Computed values

| formula | case | theory | remark | core-level O 1s binding energy (from the vacuum level of the adsorbate-free surface, calibrated to one measured line) [eV] | core-level O 1s binding-energy shift (relative to the substrate's own line) [eV] |
|---|---|---|---|---|---|
| α-cristobalite SiO2(101) with 4.9 Q³ silanols/nm² | surface O atom (bonded to H, and to Al of the adsorbate; accepting an H bond from O; 1.1 Å above the adsorbate-free surface's top heavy atom) beside reacted AlCl (turned into AlClHO (with OH from the slab, on O and Si)), adsorbed at an areal density of 0.61/nm² | PBEsol ΔSCF on r2SCAN+rVV10 geometries | its lab check passed, but had no case like this; other products may be lower | 537.92 | -0.02 |